r²SCAN run on Cl diffusing along a symmetric Σ5 (210)[001] tilt boundary in BCC molybdenum (remark: this method missed its lab check) finished: energy of substitutional Cl above the most favourable Cl configuration there = 0.00 eV, energy penalty for Cl as an interstitial or interstitialcy relative to its most stable state there = 0.75 eV
PBEsol ΔSCF on HSE06 geometries run on SiO2 film on the Si(110) substrate, added P atom (bonded to 2 O at 1.61 to 1.62 Å and 1 Si at 2.34 Å; 1.5 Å into the amorphous SiO2 from the interface) at a Si dangling bond (backed by two O and one Si) with P in place of the Si (charge 0; 1.5 Å into the amorphous SiO2 from the interface) in a stack (remark: atoms' shifts narrowly missed their lab check; one small model of the interface) finished: P 2p3/2 peak position in binding energy (zero at the Si VBM, one-point experimental calibration) = 131.19 eV